Calculated properties

At the DFT-r2SCAN level, Cu5AuAl2 in Pbam shows a width of the energy range where the principal components of Re ε differ in sign of 0.00 eV and an average interband dielectric loss factor ε″ over the 800–2500 nm band of 9.9. According to r2SCAN+rVV10, Cs4VPo4 in P42/nmc, tetragonal has an enthalpy of formation of -0.84 eV per atom. According to DFT-r2SCAN, GdIr3B2 in P6/mmm, hexagonal has a m(Gd) of 7.19 Bohr magnetons. According to DFT-r2SCAN, YIr2GaB in Cmcm has a zz component of the B electric-field-gradient tensor in its principal axis system of -2.28 ×10²¹ V/m², a B quadrupolar asymmetry parameter η_Q of 0.11, a B quadrupolar coupling constant C_Q (absolute value) of 2.24 MHz and a highest-frequency B NQR line of 1.12 MHz. At the r2SCAN+rVV10 level, NaAg3VSe4 in P-43m, cubic shows an enthalpy of formation of -0.49 eV per atom. According to r2SCAN+SOC, Cs2HF in R-3m, rhombohedral has a valence-band spin splitting of 0.00 meV, a linear-in-k valence-band spin-splitting parameter of 0.00 eV Å, a spin-splitting energy ΔE (CB) of 0.00 meV and a k-linear conduction-band spin-splitting coefficient of 0.00 eV Å. According to DFT-r2SCAN, Y4PdAg in F-43m, cubic has a shear modulus of elasticity of 25.6 GPa, a Young's modulus of 67.3 GPa, a Poisson's coefficient ν of 0.31, a density of 6.05 g/cm3, a bulk modulus (K) of 60.4 GPa and a universal elastic anisotropy (A_U) of 0.01. According to DFT-HSE06, ScUS4 in C2/m, monoclinic has a calculated bandgap of 1.92 eV. According to DFT-r2SCAN, ZrRuSi in P-62m, hexagonal has an interband ε_2 at 3 eV of 21 and an interband ε_2 at 5 eV of 10. At the r2SCAN+rVV10 level, hexagonal cadmium(II) telluride shows a mean Bader charge on cadmium atoms of 0.61 e and a mean Bader charge on tellurium atoms of -0.61 e. According to r2SCAN+U, double perovskite Ba2CoMoO6 has an electron effective mass of 3.10 m_e. At the DFT-r2SCAN level, In2SnMoO8 in Cmmm, orthorhombic shows a bulk modulus K of 186 GPa. At the r2SCAN+rVV10 level, Ba2Ca2P2S in I4/mmm shows a mean Ba Bader volume of 31.8 Å3, a mean Ca Bader volume of 14.2 Å3, a mean P Bader volume of 48.5 Å3 and a mean S Bader volume of 27.1 Å3. At the r2SCAN shifted to the HSE06 gap+SOC level, Cs4Mg2PbSn in Amm2, orthorhombic shows a refractive index n (λ → ∞) of 3.30, an electronic dielectric constant of 10.9, a refractive index n (λ = 589 nm) of 2.65, a birefringence in the long-wavelength limit of 0.619, a double refraction for 589 nm light of 0.415 and a direct optical absorption onset E_onset at 1 μm⁻¹ of 0.77 eV. At the DFT-r2SCAN level, Tb2Ir3Ge5 in Ibam, orthorhombic shows a colour parameter L* of 71, a CIELAB a* of 0.00, a b* of -1 and a C* value in CIELAB color space of 1. According to DFT-HSE06, Li7NpSe6 in R3, rhombohedral has a calculated min. direct gap of 1.39 eV.